DFT results

amorphous HfO₂ with 6.7 OH/nm², tetrakis(dimethylamido)hafnium adsorbed on a full inhibitor layer of butylamine (bound by BuNH2 + OH* → C4H10N* + H2O; 4.2 per nm²), less one molecule per cell,, 1.19 nm² surface unit cell, gas-phase pressure of 10 Pa; transition-state theory on HSE06-D3(BJ)//r2SCAN+rVV10 (remark: not checked against measurements; one patch of a glass that a learned potential made; the adsorbed precursor has a lower state, perhaps behind a barrier; with estimated vibrations); log10 of the equilibrium fractional coverage by the intact molecule, ignoring reactions (250 °C): -7.4
the gas-phase dissociative ionization e⁻ + GeH3(NiPr2) → GeH2(NiPr2) + H⁺ + 2 e⁻; ωB97M-V//ωB97X-D3(BJ) (remark: not checked against measurements); thermochemical threshold energy at 0 K: 16.76 eV
amorphous SiO2 with 4.1 OH per nm², Si atom (in H2ISi; bonded to 2 H and I, and to O of the surface) of the adsorbed product of the step O-H* + SiH2I2 → O-SiH2I* + HI, coverage 0.69 per nm²; HSE06 ΔSCF on r2SCAN+rVV10 geometries (remark: its lab check passed, but had no case like this; one small patch, and a learned potential made the glass; the surface is metastable, as it has a lower form; the product may have lower forms); core-level Si 2p3/2 binding energy (from the vacuum level of the adsorbate-free surface, calibrated to one measured line): 108.02 eV; core-level Si 2p3/2 binding-energy shift (relative to the substrate's own line): -0.89 eV
CH₂CN/Mo(110); optB88-vdW//rev-vdW-DF2 (remark: the same calculation in rev-vdW-DF2 missed its lab check); formation energy (against CH4(g), NH3(g) and H2(g)): 1.13 eV
Σ75 (7-51)[11-2] symmetric tilt grain boundary in diamond-cubic Si; PBEsol (remark: not checked against measurements); grain boundary energy: 0.430 J/m²
InGaZnO₄ quenched into the amorphous state at 270 K ps⁻¹, In atom (with a share of the trapped electrons; neighbours O at 2.14, 2.20, 2.23 and 2.23 Å; nearest metal Zn at 2.58 Å; 1.97 Å from the defect) at an O vacancy holding one H (charge -1; as H on metal; the missing O was bonded to 1 In, 1 Ga and 1 Zn; nearest metals Zn at 1.6 Å, In at 2.0 Å, Ga at 2.5 Å, Zn at 3.1 Å and Zn at 3.5 Å); r2SCAN (remark: not checked against measurements; a learned potential made the glass; it may ionize in a larger cell; metals trap two of the electrons, and in HSE06 such forms are almost never as stable as charge +1; includes a lasting rearrangement of the glass; without the cell's charged background, about 0.2 eV higher per unit of positive charge; with the core hole its sign may differ); initial-state In 1s binding-energy shift (relative to its element's mean in the defect-free film): -0.25 eV; initial-state In 1s binding-energy shift (relative to the same atom without the defect): 0.10 eV
ScPd (Pm-3m, no. 221); TASK (remark: not checked against measurements); ballistic conductance per area (across the (001) plane): 0.845 ×10¹⁵ S/m²; ballistic conductance per area (across the (110) plane): 0.960 ×10¹⁵ S/m²; ballistic conductance per area (across the (111) plane): 1.01 ×10¹⁵ S/m²; ballistic conductance per area (mean over all planes): 0.954 ×10¹⁵ S/m²
wurtzite Al0.75Sc0.25N with P on 8.33% of the anion sites, stress-free, one quasi-random Al36Sc12P4N44 cell; r2SCAN+rVV10; mean Born effective charge of P (perpendicular to c): -2.17 e; mean Born effective charge of P (along c): -2.74 e
gas-phase ion-pair formation e⁻ + Ni(CO)2(py) → Ni(CO)2⁻ + pyridine⁺ + e⁻, py: pyridine; PBE0-D3(BJ)//ωB97X-D3(BJ) (remark: not checked against measurements; the double hybrid and the other functionals disagree); thermochemical threshold energy at 0 K: 9.35 eV
1 ML H(fcc)/Ru(0001), N atom (bonded to 2 H, and to 2 Ru of the surface) of intact adsorbed NH2, 0.99 nm⁻² coverage; PBEsol ΔSCF on r2SCAN+rVV10 geometries (remark: at best metastable, as a reacted form is lower; a bond of the surface opens); core-level N 1s binding energy (from the Fermi level, calibrated to one measured line): 398.29 eV
ion-pair production in the gas phase (e + SiH₂(SH) → SiH₂⁺ + SH⁻ + e); r2SCAN-D4//ωB97X-D3(BJ) (remark: not checked against measurements); thermochemical threshold energy at 0 K: 9.83 eV
In-Ga-O in the amorphous phase (In:Ga at. ratio 3:1), O atom (neighbours Ga at 1.80 Å (which has 4 O), In at 2.16 Å (6 O), In at 2.18 Å (5 O); 2.98 Å from the defect) at an O vacancy (charge +2; the missing O was bonded to 2 In and 1 Ga; nearest metals In at 2.5 Å, In at 2.6 Å, Ga at 2.9 Å, Ga at 3.1 Å and In at 3.5 Å); HSE06 ΔSCF on r2SCAN geometries (remark: not checked against measurements; a learned potential made the glass; without the cell's charged background, about 0.2 eV higher per unit of positive charge); core-level O 1s binding-energy shift (relative to its element's mean in the defect-free film): -0.12 eV
the reaction CH3NH* → CH3N* + H* on Si-terminated NiSi2(111); rev-vdW-DF2 (remark: not checked against measurements); reaction energy (each species adsorbed separately): 0.95 eV
gaseous BH(PH3)⁻, doublet, anion of: hydrido(phosphine)boron; ωB97X-D3(BJ); zero-point energy: 0.911 eV; lowest harmonic wavenumber: 228 cm-1; highest harmonic wavenumber: 2462 cm-1
hydrogen atom bound to the bare nickel(111) surface, adsorbate density 1.20 nm^-2; r2SCAN+rVV10 (remark: this method missed its lab check); adsorption energy (negative if bound): -2.93 eV; adsorption energy (against half a free H2 molecule): -0.60 eV
an isolated pair of neutral H and Ni atoms, lowest electronic state found, relative to the separate atoms; scalar-relativistic CCSD(T) (remark: not checked against measurements); interaction energy (0.6 Å apart): 29.92 eV; interaction energy (0.7 Å apart): 15.93 eV; interaction energy (0.8 Å apart): 8.030 eV; interaction energy (0.9 Å apart): 3.331 eV; interaction energy (1 Å apart): 0.511 eV